First-principles data

bare Si(100), with buckled dimers (p(2×2)) versus dried amorphous SiO2, with strained, exposed Si and 1.4 free OH per nm², initial uptake of BCl3 with no inhibitor, precursor partial pressure 10 Pa / transition-state theory on r²SCAN+rVV10 (no better than guessing on published processes) (remark: this method missed its lab check on sticking probabilities; first steps on ideal surfaces, not a film's selectivity; one patch of a glass that a learned potential made; the slab has a lower form; this approach missed its lab check on selectivity; uptake on bare Si may be too high) / log10 of the uptake rate on bare Si over that on dried SiO2 (400 °C) 2.8